Within PW91, delafossite CuRhO₂(11-20) [R-3m] (6.1 Å film) (remark: doubtful: it includes the strain energy of another functional's geometry) is found to have a surface energy σ of 1.36 J/m².

Within MACE-MPA-0+D3(BJ) (machine-learned potential), MgPbO₃(11-20) [R3c] (10.8 Å film) is found to have a surface energy σ of 1.38 J/m².

Ta₂VN₃(10-11) [P-62m] (9.6 Å film) was studied in r²SCAN (remark: doubtful: it includes the strain energy of another functional's geometry), where its surface energy σ equals 2.49 J/m².

Within LDA, CuAl2-type chromium diantimonide(101) (6.5 Å film) (remark: doubtful: it includes the strain energy of another functional's geometry) is found to have a surface energy σ of 1.00 J/m².

In₃GaTe₄(010) [P-1] (13.9 Å film) was studied in PET-OMat-S (machine-learned potential), where its surface energy σ equals 0.23 J/m².

Within GGA-PBEsol, ScZnAlO₄(11-20) [R3m] (8.0 Å film) is found to have a surface energy σ of 1.23 J/m².

Within GGA-PBEsol, the (111) surface of fluorite-type CoSi2 [Fm-3m] (15.3 Å film) is found to have a surface energy σ of 1.69 J/m².

Within GGA-PBEsol, cubic sodium tetrathioantimonate(001) (10.7 Å film) is found to have a surface energy σ of 0.27 J/m².